{"formula": "Al2NP", "sg": "R3m", "case": "Pm order with 50% unlike pairs", "xc": "PBE0", "remark": "doubtful: it includes the strain energy of another functional's geometry", "relative energy E_rel (reference: R3m ordering) [meV atom⁻¹]": 0.007}
{"formula": "In2PAs", "sg": "P-4m2", "xc": "GGA-PBEsol", "relative energy E_rel (reference: R3m ordering) [meV atom⁻¹]": -1.255}
{"formula": "SSeZn2", "sg": "P-4m2", "xc": "GGA-PBEsol", "relative energy E_rel (reference: R3m ordering) [meV atom⁻¹]": -2.639}